Compound & Space group & Case & Method & Result \\
\hline
RuB2 & Pmmn & -1% uniaxial strain along [001] & PBEsol & frequency of the lowest Γ-point optical mode (negative values denote imaginary frequencies) 139.5 cm^-1 \\
monoclinic CoMnSb$_6$ & C2/m & - & PBEsol & net magnetization 0.25 Bohr magnetons per atom \\